DFT results

carobbiite (KF), (001) surface, t_film = 15.9 Å by PET-MAD-S 1.6+D3(BJ) (machine-learned potential) => E_surf 0.34 J m-2
PdAs2 (C2/c) by PET-OMat-S (machine-learned potential) => enthalpy of formation -0.26 eV atom⁻¹
tetragonal ZnSn3O4 (I4mm, #107), 2D form, 3-layer slab by r²SCAN+D3(BJ) (remark: doubtful) => IP 5.39 eV
trigonal Hg3Mg3Se5S (P31m, #157) by PBEsol => computed Eg 0.35 eV